CsBaMgF5 (#129) by r2SCAN+rVV10 => magnetization M 0.00 μB per atom
Zr3Al2Si (C2/c) by r2SCAN => magnetization M 0.00 μB per atom
Ra2OsO6 (#164) by r2SCAN => magnetization M 0.00 μB per atom
Hf18Sn5OsO48 (C2) by r2SCAN (remark: the magnetic order is undecided) => magnetization M 0.03 μB per atom
Li2ZnSe2 (#137) by r2SCAN+rVV10 => magnetization M 0.00 μB per atom
AcNbO4 (#36) by r2SCAN+rVV10 => magnetization M 0.00 μB per atom
zincblende beryllium sulfide by HSE06 => magnetization M 0.00 μB per atom
PbGd4Se3 (I4/mmm) by r2SCAN+rVV10 => magnetization M 0.00 μB per atom